crystal	symmetry	case	method	remark	result
monoclinic Ca2Pt2In3Sn	Cm	-	r2SCAN	-	mean density of states in a window of roughly ±0.4 eV centred on EF 0.347 states/eV per atom
Ta3Al	-	slab cut parallel to the (010) plane, thickness ≈ 10 Å, indices referred to the ordered cell, Ga substituted for the outermost Al	PBEsol	-	mean density of states in a window of roughly ±0.2 eV centred on EF 0.845 states/eV per atom
monoclinic Pb2HgO2Cl2(010)	C2/m	5.8 Å thin film	HSE06	-	calculated smallest direct gap 3.484 eV
Rb9BaCu2Sb4	P1	middle pair	LDA	doubtful	total spin magnetic moment of the cell 0.000 μ_B
YBCO-124 (Ba2YCu4O8)	-	Co substituting for Cu (site 1 of 2), 25% Co	r2SCAN	-	lattice constant a 3.840 Å; cell length b 27.38 Å; unit cell dimension c 3.856 Å; average distance from the dopant site to its 4 nearest neighbors 1.871 Å; volumetric strain based on volume per atom 0.803 %
monoclinic rubidium copper trichloride	C2/c	neutral Cu-site vacancy (V(Cu)) (site 1 of 2), 40-atom supercell	PBEsol	-	calculated electronic gap between occupied and empty levels 0.158 eV
orthorhombic TaPd3(100)	Pmmn	11.3 Å thin film	r²SCAN+SOC	-	work function Φ 4.81 eV
orthorhombic dicobalt nitride(100)	Pnnm	8.4 Å thin film	WC	doubtful: the average over energy may be far from the value at the Fermi level itself, and can even change the other way	mean density of states in a window of roughly ±0.2 eV centred on EF 1.061 states/eV per atom
tetragonal Ti3NbFe2(110)	P4/mmm	10.4 Å thin film	LDA	-	work function Φ 4.46 eV
niobium trisulfide-I	P-1	substitutional Cd on the Nb site (Cd(Nb)) (site 1 of 2), 1 out of 8	r²SCAN+D3(BJ)	-	lattice constant a 5.009 Å; cell length b 6.898 Å; unit cell dimension c 9.089 Å; average distance from the dopant site to its 8 nearest neighbors 2.728 Å; volumetric strain based on volume per atom 2.193 %
trigonal HfP2O6F2	P-3m1	nanosheet, layer count 2	rVV10	-	calculated Eg 4.77 eV
NbTeSeI2	C2/m	sheet, 1 layer	LDA	-	ionisation energy 4.90 eV
tetragonal CaPbOPo	P4/nmm	-	r2SCAN	-	volume per atom 26.6 A^3/atom
monoclinic Ga2S3	Cc	Re substituting for Ga (site 2 of 2), 1 in 12	PET-OMat-S (machine-learned potential)	-	energy of substitution 3.41 eV
tetragonal La2Ir3RhGe4	P-4m2	neutral La-site vacancy (V(La)), 30-atom supercell	r2SCAN	-	mean density of states in a window of roughly ±0.4 eV centred on EF 0.514 states/eV per atom
monoclinic Bi2Sb4SeTe8	Cm	-	HSE06+D3	-	mean spacing of neighbouring layers 10.26 Å
In2PSb	C2	(100) surface, 4.4 Å film	LDA	-	E_vac − E_CBM 3.86 eV
hexagonal U3Pd2PtIn3	P-6	-	r²SCAN+SOC	-	mean density of states in a window of roughly ±0.4 eV centred on EF 1.118 states/eV per atom; maximum atom-resolved spin moment 2.306 μ_B; maximum absolute local orbital moment 1.262 μ_B
rhombohedral CdSnAsSb(11-20)	R3m	4.4 Å thin film	PBEsol	-	E_vac − E_CBM 4.17 eV
rhombohedral NbMo7	R-3m	-	vdW-DF-C09	-	mean density of states in a window of roughly ±0.4 eV centred on EF 0.565 states/eV per atom
CsAgCdTe2	I-4m2	(100) surface, 4.6 Å film	PBEsol	-	surface energy per unit area 0.30 J m-2
orthorhombic Fe3Co4NiB4	Cmm2	neutral Ni on the Fe site (Ni(Fe)) (next to 4 B, 8 Co, 2 Fe and 1 Ni), 36 atoms per supercell, pure elements as reference	PBEsol	-	defect formation enthalpy ΔHf -0.04 eV
cubic SrMgRh4	F-43m	-	LDA	-	formation energy -0.18 eV per atom
trigonal Mg3ZrCu8	P3m1	substitutional Co on the Cu site (Co(Cu)) (site 1 of 4), 1 out of 24	r2SCAN	-	mean density of states in a window of roughly ±0.4 eV centred on EF 0.434 states/eV per atom; spin polarization ratio near the Fermi energy -4.18 %; total spin magnetic moment of the cell 1.833 μ_B; maximum atom-resolved spin moment 1.819 μ_B